Calculated properties

| compound | symmetry | functional | remark | result |
|---|---|---|---|---|
| MnNi | R-3m | DFT (PBEsol) | without LO-TO splitting | ω_max(Γ) 315 cm^-1 |
| AlGeO3 | P-31m | DFT (PBEsol) | - | hole effective mass mh* harmonically averaged over directions 0.644 m_e; polycrystalline shear modulus in the Voigt-Reuss-Hill approximation 70.96 GPa; E_VRH 181.3 GPa; elastic stiffness coefficient c11 310.3 GPa; elastic stiffness coefficient c12 86.85 GPa |